1. a single Ru adatom on Co(0001) under 1.5% of biaxial tension: RPBE shortest adatom–Co bond length at the global-minimum site 2.36 angstrom, z_ad − z_top(clean) at the lowest-energy site 1.81 angstrom, net Bader charge at the lowest-energy adsorption site -0.13 e, absolute value of the Hirshfeld-projected spin moment on the adatom, most stable site 2.06 μB, E_hcp − E_fcc -0.080 eV
2. single Cu adatom on a 2-ML pseudomorphic Co film on Cu(100): DFT-PBEsol (remark: the added element's arrangement is assumed) shortest adatom–Co bond length at the global-minimum site 2.41 angstrom, z_ad − z_top(clean) at the lowest-energy site 1.63 angstrom, net Bader charge at the lowest-energy adsorption site -0.08 e, absolute value of the Hirshfeld-projected spin moment on the adatom, most stable site 0.08 μB